Simulation summary

r²SCAN+SOC run on Au2SnSb in R-3m, (11-20) surface, 14.2 Å film (remark: doubtful: it includes the strain energy of another functional's geometry) finished: surface energy σ = 0.67 J m-2
HISS run on BiTe2 in C2/m, No. 12, isolated sheet, thickness of 2 layers finished: ionization potential (IP) = 5.04 eV
r2SCAN meta-GGA run on RbAgGaF6 in C2 (remark: doubtful: it includes the strain energy of another functional's geometry) finished: enthalpy of formation = -2.36 eV atom⁻¹
MACE-MPA-0 (machine-learned potential) run on Sn2CuAuPd in P3m1, No. 156 finished: frequency of the lowest Γ-point optical mode (negative values denote imaginary frequencies) = 49.14 cm⁻¹
r2SCAN meta-GGA run on GaAuCa2 in Fm-3m, No. 225 finished: mean atomic volume = 23.8 Å³ per atom
MACE-MPA-0 (machine-learned potential) run on Ba2Sb2As3P in P1, No. 1 finished: shear sound speed (polycrystalline) = 1.668 km/s, Debye temperature from elastic wave velocities = 177.7 K
HSE06+D3(BJ) run on WNb2TaS8 in Imm2, No. 44, neutral antisite W on the Nb sublattice, 24-atom cell, μi = μi(pure element) (remark: doubtful: it includes the strain energy of another functional's geometry) finished: defect formation enthalpy ΔHf = 0.82 eV
PET-MAD-S 1.6 (machine-learned potential) run on Hg5CdMg4S2Se8 in Pm, No. 6 finished: highest Gamma-point phonon wavenumber of the calculated cell = 317.8 cm⁻¹, excess enthalpy over a mechanical mixture of R3m Mg2Cd3SSe4 and R3m Mg2Hg3SSe4 = 1.352 meV per atom
HSE06+D3(BJ) run on Sb2Se3 in P21/c, No. 14 finished: calculated minimum direct band gap = 1.413 eV; vs experiment: Sb2Se3 (orthorhombic, Pnma): smallest direct gap = 1.17 eV (298 K)
DFT-LDA run on Sn4MoS10 in C2/m, No. 12, isolated sheet, thickness of 2 layers (remark: doubtful: the cells may differ in a second way, such as a distortion that only some of them made, so their differences needn't come from the stated change) finished: work function φ = 6.18 eV
HSE06 hybrid DFT run on W2Rh9Ga in P4/mmm, Zr substituting for W, 1 in 8 finished: near-Fermi-level density of states (DOS, window half-width ≈ 0.4 eV) = 0.419 states/eV per atom
PET-MAD-S 1.6 (machine-learned potential) run on Nb5CuO6 in Cm, close pair finished: E(pair) − E(isolated defects) = 0.488 eV